{"compound": "adsorbate-free Cu(111)", "system": "surface Cu atom (bonded to 9 Cu; level with the surface's top heavy atom; one of 16 alike)", "method": "r2SCAN+rVV10", "Cu-Cu bond length (min) [Å]": 2.50, "longest Cu–Cu bond length [Å]": 2.52}